| Crystal | Symmetry | Case | Theory | Remark | Surface energy [J/m2] |
|---|---|---|---|---|---|
| Pb₂RuBiO₆ | P2₁/c, no. 14 | (001) facet, d_slab = 4.2 Å | DFT-LDA | not the ground state; doubtful: it includes the strain energy of another functional's geometry | 1.0 |